DFT results

With PET-MAD-S 1.6+D3(BJ) (machine-learned potential), we obtain for Rb2NaAgTiSe4 (C222) (remark: doubtful: the cell and its end members may not have kept one structure) an energy of mixing from Rb2Ag2TiSe4 and Rb2Na2TiSe4 in the C222 structure of -7.778 meV/atom.